DFT results

Task: estimate the PBEsol+DMFT result for FeNi$_3$ in P4/mmm.
Answer: largest lasting moment of a d shell in the paramagnet 2.268 μB and largest instantaneous moment of a d shell 2.621 μB

Q: What does HSE06 give for a (11$\bar{2}$0) slab of Al$_2$GdSi$_2$ in P$\bar{3}$m1 (d$_{slab}$ = 4.2 Å)?
A: The magnetic moment is 1.4 μB per atom.

Task: estimate the PET-OMat-S (machine-learned potential) result for a (10$\bar{1}$0) slab of AlFe$_3$ in P6$_3$/mmc (d$_{slab}$ = 8.8 Å).
Answer: surface energy 1.9 J/m²

Q: What does r2SCAN give for Ga$_2$InTi$_5$ in I4/mcm?
A: The lattice constant a is 6.913 Å and the lattice constant c is 11.53 Å.

Task: estimate the LDA result for Bi substituting for Te (5-fold site) in β-TeI in C2/m (1 in 12).
Answer: net spin moment of the cell 1 μB and largest spin moment on one atom 0.150 μB

Q: What does GW (G0W0@PBEsol) give for a neutral Sn antisite on the Sr site in SnHfSr$_2$O$_6$ in P2$_1$/c (40 atoms/cell)?
A: The theoretical widest gap near the Fermi level is 5.226 eV and the theoretical gap between filled and empty levels is 5.226 eV.

Q: What does r2SCAN give for MnMgTeO$_6$ in P312 (remark: not the ground state)?
A: The largest spin moment on one atom is 2.611 μB.

Task: estimate the HSE06 result for a (010) slab of SrTeO$_4$ in P2/c (d$_{slab}$ = 6.0 Å).
Answer: theoretical band gap 3.9 eV

Task: estimate the r2SCAN result for ordered LaAl$_2$Sn$_{0.5}$Si$_{1.5}$ in Amm2.
Answer: volume 21 Å³ per atom

Q: What does MS-B86bl give for Lu substituting for Y in MgY2Cu2 in P4/mbm (25% Lu)?
A: The density of states within about 0.4 eV of the Fermi level is 0.857 states/eV per atom.

Q: What does r2SCAN give for a substitutional C impurity at the N site (site 1 of 2) in AlZr$_4$N$_3$ in P6$_3$/mmc (1 of 18 replaced)?
A: The density of states within about 0.4 eV of the Fermi level is 0.237 states/eV per atom.

Task: estimate the r2SCAN+SOC result for Ir$_4$LaB$_4$ in P4$_2$/n.
Answer: density of states within about 0.4 eV of the Fermi level 0.303 states/eV per atom